According to LDA, ordered FeSe0.5Te0.5 (P4mm) has an E_f of -0.09 eV per atom.
According to PBE, Cu3Ba2ScO7 (Pmmm) (remark: doubtful: it includes the strain energy of another functional's geometry) has an E_f of -1.73 eV per atom.
According to rev-vdW-DF2, CaSn2ZnO4 (P4mm) has an E_f of -1.76 eV per atom.
According to r2SCAN, AlInO3 (R3m) has an E_f of -2.19 eV per atom.